Calculated properties

optB86b-vdW on r²SCAN geometries gives vacancy-mediated Zn diffusion in tetragonal Ti₂CN in I4₁/amd (ordered compound, not a random alloy, X_Ti–V_Ti pair (X = migrating atom)) (remark: not checked against measurements; activation energies built on it missed their lab check) a migration barrier (in all three dimensions) of 3.87 eV and a top of the highest hop in which the guest moves (above the lowest guest-vacancy pair) of 1.03 eV. r²SCAN gives the (Oᵢ + Oᵢ) complex in monoclinic IGZO (InGaZnO₄) in P2/m (ordered cation arrangement, net magnetization 0 μB (q = +2), 1 μB (q = +1), local-minimum rather than ground-state structure for q = +2) (remark: a lower electronic state was found; one charge is never the lowest (negative U); the pair isn't bound at some charges; one charge would lose its carrier to a band; this method missed its lab check) a transition level above valence band (+2/+1) of -0.54 eV and a transition level below conduction band (+2/+1) of 2.33 eV. RPBE predicts that a dangling bond on a Si atom bound to one O and two other Si atoms in the vicinity of the interface of HfO₂-capped nitrided SiO₂ on Si(001) (0.4 Å into the Si from interface 4, the lower (001) face of Si against SiO2, total charge 0, reaction: Si• + H2 → Si-H + H) (remark: one path at one site in one model; the same calculation in HSE06 missed its lab check) has a reaction energy from separated reactants to separated products of 1.09 eV. optB88-vdW//rev-vdW-DF2 gives Ir(acac)(CO)₂* on Ir(211) with 2.2 Si per nm² preadsorbed (1.82 nm² cell, acac: acetylacetonate) (remark: the same calculation in rev-vdW-DF2 missed its lab check on clean surfaces) an adsorption energy (negative if bound) of -3.31 eV. r²SCAN+rVV10 predicts that the etch step *Al + *OH + HF(g) + NH3(g) → *Al-F + H2O(g) + NH3(g) (HF turning OH into H2O, with NH3 as the proton's relay) on AlN(10-10) with coadsorbed OH (one on each surface Al) and H (one on each surface N) (periodic slab with a lateral area of 0.93 nm²) (remark: the saddle covers only a later part of the step; the surface is metastable, as it has a lower form) has a change in the cell's outward dipole (at the transition state, from the surface before the step) of 0.59 e Å. r²SCAN+rVV10 gives the reaction Sr-O + HCl → Sr-Cl + H-O of one molecule with one Sr-O bond in SrTiO₃ in non-crystalline form (for one 2.48 Å bond chosen for a low-energy transition state, attacked Sr bonded to 7 O, leaving O bonded to 1 Ti and 3 Sr at 96°, 98° and 156° to that bond) (remark: this method missed its lab check on reaction energies; a learned potential made the glass; other bonds change too; the search is unsure in glasses with a metal; the molecule falls apart with no barrier; the attacked bond doesn't fully break) a free energy of reaction (each gas at 1 bar, 25 °C) of -1.34 eV, a free energy of reaction (each gas at 1 bar, 400 °C) of -0.75 eV and a free energy of reaction (each gas at 1 bar, 900 °C) of 0.01 eV. HSE gives Sr_Al in cubic Al₄Sb₃As in P-43m (atomically ordered alloy) (remark: not checked against measurements) a highest stable charge of 0.00 e and a lowest stable charge of -1 e. RPBE//r²SCAN+rVV10 gives diamond(100)-(2×1), with one H on each dimer atom, after replacing 11.9 H per nm² by Br (lateral cell area of 1.01 nm²) (remark: a rebuilt layer, which a real surface needn't reach; r2SCAN+rVV10 missed its lab check on level shifts) a shift of the vacuum level from the unmodified surface (against the potential deep in the slab) of 2.02 eV. LAK on r²SCAN geometries gives a Ga atom (bonded to 4 O; 3.79 Å from the defect) at an O vacancy (charge +2; the missing O was bonded to 2 Ga and 1 Zn; nearest metals Ga at 1.8 Å, Zn at 1.9 Å, Ga at 2.7 Å, In at 3.1 Å and Zn at 3.1 Å) in amorphous phase of In-Ga-Zn-O with 1:3:6 cation stoichiometry (remark: such values missed their lab check; a learned potential made the glass) a quadrupole coupling C_Q of ⁷¹Ga of -15.7 MHz. HSE06 on r²SCAN+rVV10 geometries gives Ti-doped polar orthorhombic ZrO₂ (Pca2₁) with Ti on 12.5% of cation sites ((001) film, 0% biaxial strain, Zr₂₈Ti₄O₆₄ SQS cell, homogeneous polarization switching via Pbcm with O crossing the cation planes) a calculated band gap (at the transition state) of 4.64 eV. r²SCAN+rVV10 predicts that antipolar orthorhombic (Pbca) HfO2 with Gd on 6.25% of the cation sites and F on 3.12% of the anion sites (stress-free, one quasi-random Hf30Gd2O62F2 cell) has a mean Bader charge of Gd of 2.22 e, a mean Bader charge of Hf of 2.73 e, a mean Bader charge of O of -1.37 e and a mean Bader charge of F of -0.82 e. DD-PBE0 on HSE06 geometries predicts that Tc_In in bixbyite indium sesquioxide in Ia-3 (charge +1, spin 3/2, on the In site with 6 O at a mean 2.18 Å, about S6 symmetry, nucleus: In with 6 O at 2.12 to 2.27 Å, 3.35 Å from the atom with the most spin, mean of 6 alike) (remark: the isotropic part lacks core polarization) has an isotropic ¹¹⁵In hyperfine coupling a of 64.1 MHz and an axial ¹¹⁵In hyperfine coupling b (A∥ = a + 2b) of 1.99 MHz. transition-state theory on PBEsol gives a single Ni adatom at a close-packed step of V(110) (remark: the same calculation in r2SCAN+rVV10 missed its lab check on barriers; the adatom is metastable, as it's lower once it enters or rearranges the surface) a rate per path of descending the step by a hop (25 °C) of 1.5e-08 s⁻¹, a rate per path of descending the step by a hop (100 °C) of 0.00017 s⁻¹, a rate per path of descending the step by a hop (250 °C) of 7.2 s⁻¹ and a rate per path of descending the step by a hop (400 °C) of 2600 s⁻¹. harmonic transition-state theory on optB88-vdW//rev-vdW-DF2 predicts that the reaction SiH3Cl* → SiH2Cl* + H* on Si-terminated IrSi(011) (axes b < a < c) precovered with 4.4 PF3 per nm² (simulation cell of 1.57 nm² in the surface plane) (remark: the same calculation in rev-vdW-DF2 missed its lab check on clean surfaces' barriers; any barrier to entering the layer is left out) has a log10 of the reaction probability per collision from the gas (300 °C, if the layer doesn't block it) of -3.6. harmonic transition-state theory on rev-vdW-DF2 gives the reaction Ni(acac)2* → Ni(CH3C(O)CHC(CH2)O)(acac)* + H* on Ni/Si-terminated NiSi(010) (axes b < a < c) (acac: acetylacetonate) (remark: this method missed its lab check on barriers; the barrier may be far too high, as the path may not begin at the reactant's lowest pose) a log10 of the forward rate constant in s⁻¹ (200 °C) of 3.6, a log10 of the forward rate constant in s⁻¹ (300 °C) of 5.3, a log10 of the forward rate constant in s⁻¹ (400 °C) of 6.6, a log10 of the backward rate constant in s⁻¹ (300 °C, per site at unit coverages) of -0.3 and a log10 of the reaction probability per collision from the gas (300 °C) of 0.0. r²SCAN+rVV10//rev-vdW-DF2 gives H adsorbed on the Si-terminated (112) surface of tetragonal WSi₂ with 12.9 preadsorbed O atoms per nm² (simulation cell of 1.24 nm² in the surface plane) (remark: the same calculation in rev-vdW-DF2 missed its lab check on clean surfaces; the surface itself rearranges; may include a further rebuilding of the surface) a formation energy (against H2(g)) of -0.60 eV and a change in adsorption energy from the clean surface (positive if weaker) of 0.08 eV. PW6B95-D3(BJ)//ωB97X-D3(BJ) predicts that the gas-phase conversion of BBr₂OCH₃ to BBr(OCH₃)₂ via protonolysis by CH₃OH with release of HBr (remark: the same calculation in ωB97M-V missed its lab check on activation energies) has an activation enthalpy at 298 K (from separated reactants, singlet path) of 6.0 kJ/mol. r²SCAN on r²SCAN+rVV10 geometries predicts that a C atom (in CH3Zn; bonded to 3 H and Zn) of reacted ZnMe2 (split into CH3Zn (on Co) and CH3 (on Co)) on bare Co(0001) slab (adsorbed at an areal density of 1.19/nm²) (remark: other products may be lower; the hole is probably overscreened in this small cell; a charge-transfer final state, so the main line may lie higher) has a Bader charge of C (with the core hole, counting its charge) of -1.16 e and an adsorbate's gain of Bader electrons with the core hole (which overstates the charge transfer) of 0.69. optB86b-vdW on r²SCAN geometries predicts that vacancy-mediated Au diffusion in hexagonal niobium disilicide (NbSi₂) in P6₂22 (substitutional on the Si site, paired with V_Si) (remark: not checked against measurements) has a solute-vacancy binding energy (positive if they attract) of 0.18 eV. harmonic transition-state theory on optB88-vdW//rev-vdW-DF2 predicts that the reaction ScCp2* + AlH(CH3)2Cl* → Sc(CH3)Cp2* + AlH(CH3)Cl* on Al/Sc-terminated Al3Sc(111) (remark: the same calculation in rev-vdW-DF2 missed its lab check on barriers; an adsorbate's ring lies on the surface, and has nearly left its metal; only an estimate, as no saddle converged) has a log10 of the backward rate constant in s⁻¹ (300 °C, per site at unit coverages) of 5.8. PBEsol on r²SCAN geometries predicts that Os_Al in hexagonal Ta₂AlC in P6₃/mmc (remark: not checked against measurements) has a solution energy (against bulk Os and bulk Al) of 1.25 eV. r²SCAN predicts that Na on Sn's site in α-SnO in P4/nmm (charge -1) has a Bader charge of O (mean over 4 atoms 2.3 Å from the defect's centre) of -1.33 e, a Bader charge of Sn (mean over 4 atoms 3.4 Å from the defect's centre) of 1.32 e, a Bader charge of Sn (mean over 4 atoms 3.8 Å from the defect's centre) of 1.31 e and a Bader charge of Sn (mean over 3 atoms 3.9 Å from the defect's centre) of 1.30 e. r²SCAN predicts that the (F_O + V_Sc) complex in bixbyite scandium(III) oxide (net charge -2, on the scandium lattice site with 6 Sc–O bonds of 2.12 Å) (remark: such values missed their lab check) has an initial-state O 1s binding-energy shift from the perfect crystal (mean over 2 atoms 2.4 Å from the defect's centre) of -1.02 eV, an initial-state O 1s binding-energy shift from the perfect crystal (mean over 2 atoms 2.8 Å from the defect's centre) of -1.13 eV, an initial-state O 1s binding-energy shift from the perfect crystal (one atom 3.2 Å from the defect's centre, the lower in value of 2 sorts there) of -0.36 eV, an initial-state O 1s binding-energy shift from the perfect crystal (one atom 3.2 Å from the defect's centre, the higher in value of 2 sorts there) of -0.28 eV, an initial-state O 1s binding-energy shift from the perfect crystal (one atom 3.4 Å from the defect's centre, the lower in value of 2 sorts there) of -0.44 eV and an initial-state O 1s binding-energy shift from the perfect crystal (one atom 3.4 Å from the defect's centre, the higher in value of 2 sorts there) of -0.34 eV. DD-PBE0 on HSE06 geometries predicts that Al on Zr's site next to Y on Zr's site in HfZrO4 in Pc (polar orthorhombic phase, Hf and Zr in alternate (001) planes, charge -1, spin 1/2, about C1 symmetry, nucleus: Hf with 7 O at 2.03 to 2.30 Å, 2.3 Å from the atom with the most spin) (remark: this charge is never the stable one) has a net spin on the atom (in its Voronoi cell) of -0.007 electrons.